* NbAl3 (I4/mmm), Cl trapped at a vacancy of Al, the lowest of the inequivalent Al sites, Cl next to 4 Nb and 8 Al: PBEsol on rescaled r2SCAN geometries (remark: not checked against measurements) vacancy trapping energy of interstitial chlorine neglecting zero-point energy (positive when trapping is favorable) 4.37 eV, trapping energy of interstitial chlorine at the vacancy (positive if trapping is favourable, including r2SCAN zero-point energy) 4.40 eV
* HfN (Fm-3m), Cl trapped at a vacancy of Hf, Cl next to 6 N and 4 Hf: r2SCAN (remark: not checked against measurements; the small cell strains the interstitial, raising its energy) vacancy trapping energy of interstitial chlorine neglecting zero-point energy (positive when trapping is favorable) 3.89 eV, Eb of interstitial Cl to the vacancy (with ZPE, Eb > 0 for attraction) 3.90 eV